DFT results

| Compound | Space group | Case | lab value | Functional | Remark | Result |
|---|---|---|---|---|---|---|
| trigonal Sr(BF4)2 | P-3m1, #164 | - | - | r2SCAN and r2SCAN+rVV10 | - | wavenumber of the highest-lying longitudinal polar phonon 1248 cm⁻¹ |
| tetragonal GeO2 | - | - | linear thermal expansion coefficient 4.51 10⁻⁶/K (tetragonal, 300 K, directional average) | DFT-r2SCAN | - | mean αL (100 K) 1.5 10⁻⁶/K; mean αL (200 K) 3.9 10⁻⁶/K; mean αL (300 K) 5.4 10⁻⁶/K; mean αL (400 K) 6.3 10⁻⁶/K; mean αL (500 K) 6.9 10⁻⁶/K; mean αL (700 K) 7.4 10⁻⁶/K |
| tetragonal Sc5Ni4Ga | P4/mmm, #123 | - | - | DFT-r2SCAN | - | Tc (μ* = 0.10) 0.23 K; Tc (μ* = 0.16) 0.00 K |
| monoclinic Bi2Ge3S6 | C2/m, #12 | - | - | HSE06+SOC | - | undoped Seebeck coefficient at room temperature -81 uV/K; undoped Seebeck coefficient at 600 K -132 uV/K; undoped Seebeck coefficient at 900 K -114 uV/K |
| tetragonal YScO2S | P4mm, #99 | free holes | - | HSE06+SOC | - | thermopower at 900 K for a doping level of 1e+18 cm⁻³ 824 uV/K; thermopower at 900 K for a doping level of 1e+19 cm⁻³ 626 uV/K; thermopower at 900 K for a doping level of 1e+20 cm⁻³ 428 uV/K; thermopower at 900 K for a doping level of 1e+21 cm⁻³ 231 uV/K |
| rhombohedral Cu3NbSe3S | R3m, #160 | at 300 K | - | DFT-r2SCAN | - | cubic anharmonic force as a percentage of the harmonic force at classical thermal displacements 18; four-phonon percentage of the total scattering rate of heat-carrying phonons 12; percentage contribution of tunneling to thermal conductivity 1 |
| monoclinic Ta2PdS6 | C2/m, #12 | n-type carriers | - | r2SCAN+SOC | The undoped crystal's own electrons and holes change the coefficient by 10 μV/K or more up to 10²⁰ per cm³ at 300 K, up to 10²⁰ at 600 K and up to 10²¹ at 900 K, and the second set's often at heavier doping and lower temperature too. Those values hang on the overlap, and on giving electrons and holes the same relaxation time. r2SCAN can close a real gap. HSE06 gives these bands a gap of 0.32 eV | peak thermoelectric power factor per relaxation time at room temperature 18 ×10¹⁰ W/(m K² s); peak thermoelectric power factor per relaxation time at 600 K 26 ×10¹⁰ W/(m K² s); peak thermoelectric power factor per relaxation time at 900 K 30 ×10¹⁰ W/(m K² s) |
| orthorhombic CaAgVO4 | Pnma, #62 | - | - | DFT-r2SCAN | - | max. phonon frequency 914 cm⁻¹; highest longitudinal-optic mode frequency at the Brillouin zone centre 914 cm⁻¹; phonon band center 332 cm⁻¹; θD (from mean phonon frequency) 637 K; largest frequency gap in the phonon band structure 303 cm⁻¹; vibrational zero-point energy 61.8 meV atom⁻¹ |
| tetragonal BeCdSn2P4 | I-4, #82 | - | - | DFT-r2SCAN | signs depend on the cell's orientation | electro-optic coefficient r41 1.75 pm/V; electro-optic coefficient r63 1.73 pm/V; electro-optic coefficient r51 0.87 pm/V; electro-optic coefficient r13 0.77 pm/V |
| orthorhombic ZnGa2O4 | Imma, #74 | n-type carriers | - | HSE06+SOC | - | thermopower at 600 K for a doping level of 1e+18 cm⁻³ -413 uV/K; thermopower at 600 K for a doping level of 1e+19 cm⁻³ -222 uV/K; thermopower at 600 K for a doping level of 1e+20 cm⁻³ -74 uV/K |
| Y2Mo3O12 | Pba2 | holes | - | r2SCAN+SOC | The holes are so heavy that they may hop rather than move in bands, which the calculation assumes | thermopower at 900 K for a doping level of 1e+18 cm⁻³ 887 uV/K; thermopower at 900 K for a doping level of 1e+19 cm⁻³ 689 uV/K; thermopower at 900 K for a doping level of 1e+20 cm⁻³ 490 uV/K; thermopower at 900 K for a doping level of 1e+21 cm⁻³ 290 uV/K |
| monoclinic BiSb7Te12 | C2/m, #12 | - | - | r2SCAN+SOC | The undoped crystal's own electrons and holes change the coefficient by 10 μV/K or more up to 10¹⁸ per cm³ at 300 K, up to 10¹⁹ at 600 K and up to 10²⁰ at 900 K, and the second set's often at heavier doping and lower temperature too. Those values hang on the gap, and on giving electrons and holes the same relaxation time. r2SCAN usually makes a gap too narrow. In the DFT code and without spin-orbit coupling, HSE06 gives these bands a gap of 0.48 eV | undoped electrical conductivity over relaxation time along the third principal axis at room temperature 0.087 ×10¹⁸ per Ω m s; undoped electrical conductivity over relaxation time along the third principal axis at 600 K 0.93 ×10¹⁸ per Ω m s; undoped electrical conductivity over relaxation time along the third principal axis at 900 K 2.6 ×10¹⁸ per Ω m s |
| tetragonal SrHfN2 | P4/nmm, #129 | at 300 K | - | DFT-r2SCAN | - | phonon frequency at which cumulative κ_lat reaches 50% of the total 75 cm⁻¹; phonon frequency at which cumulative κ_lat reaches 90% of the total 415 cm⁻¹ |
| monoclinic Sn3GeO5 | P21, #4 | - | - | r2SCAN+SOC | - | intrinsic thermopower at 900 K with a scattering rate proportional to the density of states 319 uV/K |
| tetragonal SrGaAlTe4 | P4/nbm, #125 | - | - | r2SCAN and r2SCAN+rVV10 | - | optical permittivity ε_opt 7.27; lattice contribution to the permittivity ε_latt 3.83; refraction index 2.70; n_max − n_min 0.339; sub-bandgap reflectance 0.210; electronic polarisability 37.0 Å³ per formula unit |
| tetragonal CsSbClF3 | I-42m, #121 | free holes | - | HSE06+SOC | - | peak thermoelectric power factor per relaxation time at room temperature 8.1 ×10¹⁰ W/(m K² s); peak thermoelectric power factor per relaxation time at 600 K 9.9 ×10¹⁰ W/(m K² s); peak thermoelectric power factor per relaxation time at 900 K 8.9 ×10¹⁰ W/(m K² s) |